Simulation summary

Crystal, Symmetry, Theory, Result
orthorhombic Br3Cl4Cs3Pb2, "Immm, No. 71", r2SCAN+rVV10 shifted to the HSE06 gap, refractive index at 589 nm (along a) 1.95; refractive index at 589 nm (along b) 2.10; refractive index at 589 nm (along c) 1.94
tetragonal Ba4In3Zn, "P4/mmm, No. 123", r²SCAN, interband ε2 (0.5 eV) 46; interband ε2 (0.75 eV) 33; interband ε2 (1 eV) 22; interband ε2 (1.25 eV) 18; interband ε2 (1.5 eV) 21; interband ε2 (2 eV) 14
C10H9Cl4N3Pt, P21/m, r2SCAN+rVV10, "electrons per atom (filled shells, Pt 5d) 7.9; band centre from the valence band top (filled shells, Pt 5d) -4.24 eV; electrons per atom (filled shells, C 2p) 2.6; band centre from the valence band top (filled shells, C 2p) -5.26 eV; electrons per atom (filled shells, N 2p) 3.3; band centre from the valence band top (filled shells, N 2p) -5.97 eV"
cubic CsPaPo3, "Pm-3m, No. 221", r2SCAN+rVV10 shifted to the HSE06 gap, refractive index at long wavelengths 4.07; electronic permittivity 16.6; refractive index at 589 nm 3.03; onset of direct absorption at 1 per μm 0.67 eV; calculated onset above band gap 0.05 eV; onset of direct absorption at 10 per μm 0.69 eV
orthorhombic MoTa3W2, "Cmmm, No. 65", r²SCAN, interband ε2 (3 eV) 18; interband ε2 (5 eV) 21
Cs2Ce2CdS6, C2/m, r2SCAN+rVV10, nearest neighbours (Ce–S) 2.72 Å; nearest neighbours (Cd–S) 2.74 Å; nearest neighbours (Cs–S) 3.47 Å
orthorhombic Cr2O6Pd, "Pnnm, No. 58", r2SCAN+U shifted to the HSE06 gap, refractive index at long wavelengths 2.91; electronic permittivity 8.46; refractive index at 589 nm 3.61; birefringence at long wavelengths 0.079; birefringence at 589 nm 0.593; onset of direct absorption at 1 per μm 2.15 eV
monoclinic Cs2InO12Pu3, "C2/m, No. 12", r2SCAN+U, volume 18 Å³/atom